Computed values

Calculations on the silylation channel of the gas-phase SnCl4 + SiH2Cl2 reaction leading to Sn(SiHCl2)Cl3 + HCl with ωB97M-V//ωB97X-D3(BJ) yield a Eckart tunneling factor at the highest transition state (100 °C) of 4, a Eckart tunneling factor at the highest transition state (200 °C) of 2.2, a Eckart tunneling factor at the highest transition state (300 °C) of 1.7 and a Eckart tunneling factor at the highest transition state (400 °C) of 1.4.

Calculations on the gas-phase reaction Co(acac)(CO)2 → Co(CO)2 + acac (acac: acetylacetonato) with PBE0-D3(BJ) (remark: not checked against measurements; a ground state's spin is unsure) yield a bond dissociation enthalpy at 298 K of 349.1 kJ/mol and a reaction entropy at 298 K and 1 bar of 171 J/(mol K).